Computed values

When N$_{B}$–V$_{B}$ in hexagonal BN (at the measured lattice, charge +1, spin 1, about C2v symmetry, nucleus: B with 3 N at 1.43 to 1.47 Å, 2.51 Å from the atom with the most spin, mean of 2 alike) is calculated with DD-PBE0 on HSE06 geometries, the ¹¹B Fermi contact term A$_{iso}$ is -1.29 MHz, the b(¹¹B) (A∥ = a + 2b) is -0.53 MHz, the C$_{Q}$(¹¹B) is 3.55 MHz and the spin density integrated over the atom's Voronoi cell is 0.019 electrons.
When B$_{C}$–B$_{C}$ in zinc blende SiC (3C polytype, charge +1, spin 1/2, about Cs symmetry, nucleus: B with 4 Si at 1.94 to 2.14 Å, part of the defect and with the most spin, mean of 2 alike) is calculated with DD-PBE0 on HSE06 geometries (remark: probably depends on the cell's size), the ¹¹B Fermi contact term A$_{iso}$ is 7.83 MHz, the b(¹¹B) (A∥ = a + 2b) is 8.62 MHz, the C$_{Q}$(¹¹B) is 2.79 MHz and the spin density integrated over the atom's Voronoi cell is 0.109 electrons.